ωB97M-V//ωB97X-D3(BJ) run on the reactant complex of the gas-phase oxidative addition Ir(MeCp) + HI → IrH(MeCp)I, triplet (remark: not checked against measurements; strong spin-orbit coupling is left out) finished: enthalpy relative to the separated reactants at 298 K = -119.1 kJ/mol
transition-state theory with Eckart tunneling on PW6B95-D3(BJ)//ωB97X-D3(BJ) run on gas-phase ligand exchange Ir(EtCp)(chd) + Al(CH3)3 → Ir(CH3)(chd) + Al(EtCp)(CH3)2, chd: 1,3-cyclohexadiene (remark: not checked against measurements; in ωB97M-V at 300 °C it's limited by the products' separation, so only an upper bound) finished: log10 k at 100 °C (high-pressure limit, k in cm³ molecule⁻¹ s⁻¹) = -32.6, log10 k at 200 °C (high-pressure limit, k in cm³ molecule⁻¹ s⁻¹) = -27.4, log10 k at 300 °C (high-pressure limit, k in cm³ molecule⁻¹ s⁻¹) = -24.3, log10 k at 400 °C (high-pressure limit, k in cm³ molecule⁻¹ s⁻¹) = -22.8
DD-r2SCAN run on HfZrO4 (Pc), Al on Zr's site next to a vacancy of O, an ordered alloy, in its lowest form at each charge (remark: not checked against measurements) finished: defect relaxation volume in charge state -1 at E_F = E_VBM = -6.4 Å3, relaxation volume for q = -1, E_F at the CBM = -8.6 Å3, biaxial strain coefficient of the formation energy ((001) plane, tensile strain positive) in charge state -1, Fermi energy at the valence-band maximum = 94 meV/%, strain derivative of the defect formation energy under uniaxial tension along [100], charge state -1, Fermi level at the VBM = 31 meV/%
HSE06 on r2SCAN geometries run on amorphous oxide with a metal composition of In:Ga:Zn = 2:3:1, Ga atom (bonded to 5 O at 1.86 to 2.12 Å), no defects, quench #1 (remark: such values missed their lab check; a learned potential made the glass) finished: quadrupole interaction constant C_Q of the ⁷¹Ga nucleus = 10.1 MHz